Simulation summary

- a Si dangling bond (backed by three Si) near the interface of HfSiO4 on Si(001), 0.6 Å into the Si from interface 1, the upper (001) face of Si against HfSiO4, total charge 0, reaction: Si• + H2S → Si-SH + H: RPBE + transition-state theory with a kT/h prefactor (remark: one path at one site in one model; a route with other bond changes is lower; the released atom ends up bonded, not free; an end point may not be fully relaxed; more than one step, with one saddle converged; not checked against measurements) log10(k$_{reverse}$ [s⁻¹]) at 125 °C, incl. ZPE 10.0, log10(k$_{reverse}$ [s⁻¹]) at 400 °C, incl. ZPE 11.4
- normal Si-Si bond in the near-interface region of SiO$_{2}$ on (001)-oriented Si (model 2), 1.9 Å into the Si from interface 1, total charge 0, reaction: Si-Si + NH3 → Si-NH2 + H-Si: r2SCAN+rVV10 + transition-state theory with a kT/h prefactor (remark: one path at one site in one model; an end point may not be fully relaxed; more than one step, with one saddle converged; not checked against measurements) log10(k$_{reverse}$ [s⁻¹]) at 125 °C, incl. ZPE -11.0, log10(k$_{reverse}$ [s⁻¹]) at 400 °C, incl. ZPE -1.0